Simulation summary

| Crystal | Space group | System | Method | Remark | Result |
|---|---|---|---|---|---|
| one sulfur atom introduced into the amorphous Ti42Si8N50 structure | - | in one cell, at the most stable site, with nearby atoms Ti 2.35, Ti 2.40, Ti 2.46, Ti 2.48, Si 2.61 Å away, without zero-point energy | r2SCAN meta-GGA | not checked against measurements; the glass itself settled at a site, which makes this unsure; a most stable site has a host atom moved to another place, and a lower one may have been missed; a learned potential made the glass | energy of solution per solute atom at the most favorable site with respect to gas-phase triplet S2 -2.67 eV |
| amorphous form of Ga2O3 | - | Ga atom (bonded to 4 O; 3.96 Å from the defect) at an O vacancy (charge +2; the missing O was bonded to 3 Ga; nearest metals Ga at 1.7 Å, Ga at 2.0 Å, Ga at 2.8 Å, Ga at 3.3 Å and Ga at 3.3 Å) | r2SCAN meta-GGA | not checked against measurements; a learned potential made the glass; includes a lasting rearrangement of the glass; without the cell's charged background, about 0.2 eV higher per unit of positive charge; with the core hole its sign may differ | initial-state contribution to the Ga 1s binding energy shift from the average over Ga atoms in the defect-free film -0.01 eV; Ga 1s BE shift (initial state only, same atom, defective minus pristine) -0.08 eV |
| gaseous GeH3(NiPr2) | - | name: (diisopropylamino)germane | G0W0@ωB97X-D3(BJ)//ωB97X-D3(BJ) | - | negative of the energy of occupied level 13 relative to vacuum, counted from the highest, degenerate levels grouped 16.3 eV; negative of the energy of occupied level 14 relative to vacuum, counted from the highest, degenerate levels grouped 17.4 eV; negative of the energy of occupied level 15 relative to vacuum, counted from the highest, degenerate levels grouped 19.0 eV; negative of the energy of occupied level 16 relative to vacuum, counted from the highest, degenerate levels grouped 19.9 eV |
| pristine Mo(110) | - | Hf atom (bonded to 4 O, and to Mo of the surface) of intact adsorbed Hf(OtBu)4, coverage 0.65 per nm² | r²SCAN ΔSCF on r²SCAN+rVV10 geometries | its lab check passed, but had no case like this; its calibration, in a metal, may not carry over; less sure for a transition metal in a compound | Hf 4f7/2 BE (vs. EF, one-point calibration to experiment) 15.14 eV |
| bare Cu2O(111) | - | reaction TiCl4 → TiCl3* + Cl* (dissociative adsorption), 1.24 nm² cell | r²SCAN+rVV10 | not checked against measurements; includes a rearrangement of the surface; other bonds change too | E_ads before reaction (negative = bound) -3.10 eV |
| bare Ir(111) | - | ordered monolayer of the carboxylic acid C12H24O3 (R-COOH → RCOO* + ½ H2, R = 11-hydroxyundecyl), 4.49 molecules per nm², 2 per cell | rev-vdW-DF2 | not checked against measurements | work function of the bare surface 5.78 eV |
| the reaction Al(CH3)2(Cp)* → Al(CH3)(Cp)* + CH3* on Al-terminated NiAl(100) | - | - | rev-vdW-DF2 | this method puts whole depositions too far uphill; an adsorbate's ring lies on the surface, and has nearly left its metal | reaction energy with each species adsorbed separately -0.29 eV |
| a-Ga-Zn-O (cation ratio Ga:Zn = 1:2) | - | O atom (bonded to 1 Ga and 2 Zn at 1.81 to 1.98 Å) (the lower in coupling of 2 such), defect-free, quenched sample 4 | LAK on r²SCAN geometries | such values missed their lab check; a learned potential made the glass | C_Q (e²qQ/h) of ¹⁷O 4.34 MHz |
| C | Fd-3m | Si on C's site next to a vacancy of C, charge -1, spin 1/2, about C2h symmetry, nucleus: C with 4 C at 1.54 to 1.56 Å, 1.54 Å from the atom with the most spin, mean of 4 alike | r²SCAN on HSE06 geometries | - | spin-up minus spin-down electron count in the atom's Voronoi cell -0.001 electrons |
| hydroxylated monoclinic HfO2(-111) slab carrying 2.3 bridging and 2.3 terminal OH groups per square nanometer | - | band of the O-H stretch of OH bonded to Hf (one mode per cell) at the reacting site after the step O-H* + O-Hf(OH)3* → (O)2Hf(OH)2* + H2O (earlier: HfCl4 binds at O-H and loses Cl as HCl, then H2O replaces the grafted group's Cl with OH, releasing HCl (three times)), 1.3 nm² cell | rev-vdW-DF2 | not checked against measurements; the product may have lower forms | IR intensity per cell with the field normal to the surface 86 km/mol |
| amorphous HfAl2O5 network | - | one Kr atom, at one cell's bottleneck, in a ring of 4 Al, 2 Hf and 6 O atoms, centred 1.14 Å from the nearest atom of the undisturbed glass, closest contact Kr to O 2.47 Å | rev-vdW-DF2 on r²SCAN+rVV10 geometries | not checked against measurements; a learned potential made the glass; bonds of the glass change; one of the path's saddles is unconfirmed, so the barrier may be too low; a lower path may be missing | permeation energy barrier ΔE_perm (top of the easiest pathway through the glass, with the free gas as zero) 7.01 eV; Ea for diffusion (highest transition state on the easiest route through the glass vs. the most stable site) 4.11 eV |
| amorphous In-Ga-Zn oxide (In:Ga:Zn = 10:1:1) | - | O atom (bonded to 4 In; 3.36 Å from the defect) at an O vacancy (charge +2; the missing O was bonded to 3 In and 1 Ga; nearest metals Ga at 2.0 Å, In at 2.3 Å, In at 2.4 Å, In at 2.9 Å and In at 3.5 Å) | r2SCAN meta-GGA | such values missed their lab check; a learned potential made the glass; includes a lasting rearrangement of the glass | C_Q (e²qQ/h) of ¹⁷O -3.08 MHz; electric field gradient asymmetry parameter 0.76 |